HSE06@PBE run on Li2TeO3 [C2/c], -2.4% biaxial strain in the (001) plane finished: theoretical smallest direct gap = 4.712 eV
DFT (r2SCAN) run on In2GaB2P5 [R3m] finished: formation energy = 0.0 eV/atom